formula & space group & system & theory & remark & specific surface energy [J m⁻²] \\
\hline
SrCaAg2As2 & P-3m1 & (11-20) surface, 4.5 Å film & r2SCAN+rVV10 & - & 0.95 \\
zircon-type LuVO4 & - & (100) surface, 10.5 Å film & r2SCAN+D3(BJ)-ATM & doubtful: it includes the strain energy of another functional's geometry & 0.80 \\
Co2PtNi3 & Amm2 & (010) surface, 6.4 Å film & EAM (force field) & - & 2.38 \\
Fe4Ni3 & R3m & (11-20) surface, 3.7 Å film & r2SCAN & - & 2.32 \\
MgScNi & P-62m & (10-10) surface, 12.1 Å film & r2SCAN & - & 1.27 \\
Sc2Ag2Al & Cmmm & (110) surface, 12.6 Å film & r2SCAN & - & 1.53 \\
Mg3N2 & P63/mmc & (10-10) surface, 12.0 Å film & HSE12 & doubtful: it includes the strain energy of another functional's geometry & 1.41 \\
Co3Si & Cmcm & (001) surface, 10.9 Å film & r2SCAN+rVV10 & doubtful: it includes the strain energy of another functional's geometry & 2.70 \\
Ir2CoAl & P3m1 & (11-20) surface, 8.1 Å film & LDA & doubtful: it includes the strain energy of another functional's geometry & 2.73 \\
YZrAs & P4/nmm & (100) surface, 4.1 Å film & r2SCAN & - & 1.42 \\
orthorhombic CaZrO3 & Pnma & (001) surface, 5.6 Å film & HSE06 & - & 1.18 \\
Mn2Zr2CGe2 & I4/mmm & (100) surface, 3.8 Å film & r2SCAN & - & 1.73 \\
Sc3SeS2 & Immm & (001) surface, 5.6 Å film & SevenNet-0 (machine-learned potential) & - & 1.00 \\
MgLaNi2P2 & P-3m1 & (11-20) surface, 7.9 Å film & PET-OMat-S (machine-learned potential) & - & 0.99 \\
Mg3Si2 & P43212 & (100) surface, 7.8 Å film & HSE12s & doubtful: it includes the strain energy of another functional's geometry & 0.70 \\
HfWTi2O8 & Cmmm & (010) surface, 10.0 Å film & r2SCAN & - & 0.71 \\
CrRh2 & Cmcm & (010) surface, 6.8 Å film & SevenNet-0 (machine-learned potential) & - & 2.29 \\
CaPd2In7 & I4/mmm & (100) surface, 4.6 Å film & PET-OMat-S (machine-learned potential) & - & 0.61 \\
Ba2GeO4 & I4/mmm & (001) surface, 19.4 Å film & MS-PBEl & doubtful: it includes the strain energy of another functional's geometry & 0.21 \\
Ta5Ru & C2/m & (100) surface, 19.4 Å film & r2SCAN & - & 3.31 \\
Mg4RhAu2Ag & R-3m & (11-20) surface, 11.3 Å film & LDA & doubtful: it includes the strain energy of another functional's geometry & 1.38 \\
Cs4RhO4 & I4/m & (100) surface, 4.3 Å film & HSE06 & not the ground state & 0.28 \\
Pt4NiCu4 & I4/mmm & (001) surface, 3.7 Å film & PBEsol & - & 2.14 \\
HgAs2 & P-3m1 & (10-11) surface, 13.9 Å film & PBEsol & - & 0.52 \\
Mn3CoSi & P213 & (001) surface, 11.9 Å film & PET-OMat-S (machine-learned potential) & - & 2.46 \\
Sn2Ge3C & Imm2 & (100) surface, 3.9 Å film & HISS & doubtful: it includes the strain energy of another functional's geometry & 0.58 \\
Lu2Au2Sn & P42/mnm & (101) surface, 10.5 Å film & HSE06 & doubtful: it includes the strain energy of another functional's geometry & 1.08 \\
CsCl-type USb & - & (110) surface, 13.0 Å film & PBEsol & - & 0.97 \\
VO2 & I4/m & (100) surface, 5.0 Å film & SevenNet-0 (machine-learned potential) & - & 0.46 \\
YPd2Ge2 & I4/mmm & (100) surface, 8.4 Å film & HSE06 & doubtful: it includes the strain energy of another functional's geometry & 1.40 \\
InPS2Se2 & C2 & (100) surface, 14.7 Å film & r2SCAN & doubtful: it includes the strain energy of another functional's geometry & 0.35 \\
LiN3 & R-3m & (11-20) surface, 4.9 Å film & HSE06 & - & 0.14 \\